Compound & Space group & Functional & Frequency of the lowest Γ-point optical mode (negative values denote imaginary frequencies) [cm-1] \\
\hline
AlIn₂Lu & #123 & PBEsol & 93.67 \\